Computed values

- gaseous HfCl2(StBu), name: (tert-butanethiolato)dichlorohafnium: ωB97M-V//ωB97X-D3(BJ) (remark: not checked against measurements; a ground state's spin is unsure; spin-contaminated) EA_adiab 1.10 eV
- a free-standing (101) film of 6 cation layers cut from tetragonal (P42/nmc) HfO2, indexed on a 3.6 × 3.6 × 5.2 Å cell, bare, doped with 1 Mg for Hf and 1 O vacancy per 45 Å² cell, dopants in the second cation layer: r2SCAN on r2SCAN+rVV10 geometries (remark: not checked against measurements; the doped film is only metastable) solution energy (taking up rock-salt MgO and giving off monoclinic HfO2) 0.354 eV per Mg, ΔE_vac(doped) − ΔE_vac(undoped) with ΔE_vac taken as dopant-side face minus far face -0.68 eV
- reaction Rh(acac)2* → Rh(CH3C(O)CHC(CH2)O)(acac)* + H* on Si-terminated MnP-type RhSi(011) (axes b < a < c), acac: acetylacetonate: optB88-vdW//rev-vdW-DF2 (remark: this method puts whole depositions too far uphill) reaction energy at infinite separation of the adsorbed species 0.28 eV
- the reactant complex of the gas-phase oxidative addition Ru(C6H6) + NH3 → RuH(C6H6)(NH2), triplet: PW6B95-D3(BJ)//ωB97X-D3(BJ) (ωB97X-V for some structures) (remark: not checked against measurements) relative enthalpy at 298 K (vs. separated reactants) -87.0 kJ/mol
- bare copper(111), (diisopropylamino)silane adsorbed on a full inhibitor layer of aniline (bound by aniline → C6H6N* + ½ H2; 5.4 per nm²), 1.48 nm² periodic slab model: r2SCAN+rVV10 (remark: not checked against measurements) E_ads of the molecule (negative = bound) -0.42 eV
- gaseous AsH(OH), name: hydrido(hydroxo)arsenic: r2SCAN-D4//ωB97X-D3(BJ) (remark: not checked against measurements) ionisation energy (vertical) 8.53 eV, adiabatic ionization energy (AIE) 8.46 eV, electron affinity (vertical) 0.54 eV, EA_adiab 0.85 eV, vertical detachment energy of the anion 1.08 eV
- gaseous BH3(AsH3)⁻, doublet, in loosely held pieces, anion of: (arsine)trihydridoboron: ωB97X-D3(BJ) Hirshfeld charge of the boron atom -0.24 e, net Hirshfeld spin population at the B site 0.14
- O-site N dopant in a-InGaZnO4, O site, original bond lengths 1.83 Å (Ga) and 2.11, 2.18, 2.27 Å (In): HSE06 (remark: a learned potential made the glass; not checked against measurements, and a related check on crystals missed; one site in one model) energy change on filling the oxygen vacancy from ½N2 (charge 0 before and -1 after, Fermi level at the conduction band edge, negative if favourable) 0.13 eV, energy change on filling the oxygen vacancy from ½N2 (charge +2 before and -1 after, Fermi level at the conduction band edge, negative if favourable) -0.47 eV
- Si_Al substitution at the Σ3 (111)[1-10] STGB in CsCl-type RuAl, solute coverage of 1.62 nm⁻²: r2SCAN + Landauer transport (remark: this method missed its lab check on pure metals' clean boundaries; the solute hardly binds there; the solute's site lies off the boundary plane; may not be converged) excess specific resistance relative to the clean boundary -0.060 fΩ m², RA product 1.44 fΩ m², mean electron reflectance 66.7 %, conductance per area from the Landauer formula 0.4619 ×10¹⁵ S/m²
- HCOOH on a (2×2)-O overlayer at fcc hollows on Ir(111), θ_O = 1/4 ML, non-dissociative adsorption, θ = 0.98 nm⁻²: r2SCAN+rVV10 Bader net charge on the adsorbed molecule or its fragments 0.08 e, Δφ upon adsorption -0.72 eV
- amorphous Ga2O3, O atom (bonded to 3 Ga at 1.83 to 2.07 Å), defect-free, quenched sample 1: LAK on r2SCAN geometries (remark: such values missed their lab check; a learned potential made the glass) ¹⁷O quadrupole coupling constant (C_Q) 6.44 MHz
- (110) face of bare tungsten, ordered monolayer of the phosphonic acid C6H7O3P (R-PO(OH)2 → RPO3H* + ½ H2, R = phenyl), 1-molecule cell, 3.54 molecules/nm²: rev-vdW-DF2 (remark: this kind of calculation missed its lab check) SAM thickness (uncoated surface's top atom to molecules' top atom, H atoms excluded) 6.9 Å
- Si(100)-(2×1):H with one H on each dimer atom, etch step (*O)(*Si)(*SiH)SiF + HF(g) + H2O(g) → (*O)(*Si)SiF2 + *SiH2 + H2O(g) (HF breaking the Si-Si dimer bond, with H2O as the proton's relay; O inserted in one of its back bonds), in-plane supercell area: 1.18 nm2: transition-state theory on ωB97M-V//r2SCAN+rVV10 with a CCSD(T) cluster correction (remark: r2SCAN+rVV10 missed its lab check on barriers) log10 k (k in s⁻¹) at 25 °C, starting from the adsorbed state -10.7, log10 k (k in s⁻¹) at 250 °C, starting from the adsorbed state -1.4, log10 k (k in s⁻¹) at 600 °C, starting from the adsorbed state 3.4
- vapor-phase elimination of atomic Br from TaClBr3 to give TaClBr2: ωB97M-V//ωB97X-D3(BJ) (remark: not checked against measurements; a ground state's spin is unsure) dissociation energy at 0 K 3.70 eV
- monoclinic HfO2 (space group #14), Al atom occupying a Hf lattice site complexed with an Al atom occupying a Hf lattice site, q = -2: r2SCAN q_Bader(O) for one atom 1.2 Å from the defect center -1.43 e, q_Bader(O) for one atom 2.0 Å from the defect center -1.39 e, q_Bader(O) for one atom 2.1 Å from the defect center -1.39 e, q_Bader(O) for one atom 2.3 Å from the defect center -1.37 e, q_Bader(O) for one atom 2.7 Å from the defect center -1.45 e, q_Bader(Hf) for one atom 2.8 Å from the defect center 2.63 e
- TiSi2 (space group #70), freestanding 1.7 nm thick membrane with (001) surface orientation, made, cell axes a, b, c in order of increasing length, atomic layers: 8, temperature: 300 K, transport direction: [1-10]: PBEsol on rescaled r2SCAN geometries (remark: not checked against measurements) Sharvin conductance per unit width 10.2 G₀/nm, specific ballistic conductance G_b/A 0.467 ×10¹⁵ S/m², Sharvin conductance per unit area relative to the bulk value 0.748, CRTA conductivity divided by the bulk value at identical τ 0.492